Simulation summary

Mo adatom on a free-standing 1T-HfSe$_2$ monolayer with a nearest-neighbour Se divacancy across the layer, one vacancy in the top and one in the bottom face (adsorbed state, relaxed) was studied in r2SCAN+rVV10, where its Mo Bader charge equals -0.06 e, its Hirshfeld spin population of Mo, N↑ − N↓ equals 0.57 μ_B, its total magnetic moment equals 0 μ_B, its shortest Mo-Hf distance equals 2.56 Å and its shortest Mo-Se distance equals 2.60 Å. Within B3LYP-D4/C-PCM, the first intermediate in the aqueous cleavage of the Si-C bond of SiF3-CH3 (a cluster model of a low-k organosilicate) by OH⁻ (4 further explicit waters, etchant at 1 mol/L, associative path; at this point: adduct) is found to have a distance between the central Si and the leaving C of 1.866 Å, a silicon–oxygen distance in the new bond of 1.687 Å and a new bond–leaving group bond angle of 124 deg. Within DD-PBE0 on r2SCAN geometries, an extra Mo atom in phosphosilicate glass with one P to eight Si (averaged over cells with only the lowest-energy site of each counted) (remark: not checked against measurements; the glass is a bond-switching model; this method may prefer other sites) is found to have a (+2/+1) thermodynamic transition level above the valence band edge of 5.65 eV. electron-impact cracking of WOI$_2$ gas to WOI⁺ + I + 2e⁻ was studied in B2GP-PLYP-D3(BJ)//ωB97X-D3(BJ) (remark: not checked against measurements), where its thermochemical threshold E$_{th}$(0 K) equals 11.58 eV. Within optB88-vdW//rev-vdW-DF2, OC(O)C(O)O adsorbed on Cu(111) (remark: the same calculation in rev-vdW-DF2 missed its lab check) is found to have a ΔE$_f$ (vs. H$_2$O(g), CH$_4$(g), H$_2$(g)) of 4.26 eV. the elementary step CHOH* + * → CH* + OH* on Rh(111) was studied in harmonic transition-state theory on r2SCAN+rVV10//rev-vdW-DF2 (remark: the same calculation in rev-vdW-DF2 missed its lab check on barriers; the slab's lower magnetic state isn't used), where its log10 k$_{fwd}$ (s⁻¹) at 200 °C equals 7.6, its log10 k$_{fwd}$ (s⁻¹) at 300 °C equals 8.5, its log10 k$_{fwd}$ (s⁻¹) at 400 °C equals 9.1 and its log10 of the reverse rate constant in s⁻¹ at 300 °C, per site at unit coverages equals 0.9. Within GGA-PBEsol, the band of the rock of CH3 bonded to N (mixed with the bend of OH bonded to Si; umbrella of CH3 bonded to Si; the higher in wavenumber of 2 such; 2 modes per cell) at the reacting site after the step O-H* + SiMe3(NMe2) → O-SiMe2(NMe2)* + CH4 on a-SiO$_2$ (4.1 OH/nm²) (1.5 nm² supercell) (remark: not checked against measurements; one small patch, and a learned potential made the glass; the product may have lower forms) is found to have an IR intensity per cell with the field normal to the surface of 95 km/mol. a free-standing (112) film of 8 cation layers cut from tetragonal (P42/nmc) ZrO2 (indexed on a 3.6 × 3.6 × 5.2 Å cell, with 5 H2O taken up on each face per 37 Å² cell) was studied in r2SCAN on r2SCAN+rVV10 geometries (remark: the same calculation in r2SCAN+rVV10 missed its lab check; it may have no barrier to the lower form; only metastable), where its E$_{surf}$ (mean of both faces, relative to the crystal and free H2O at 0 K) equals -0.78 J m-2 and its adsorption energy per H$_2$O relative to the bare film (negative if favorable) equals -1.151 eV.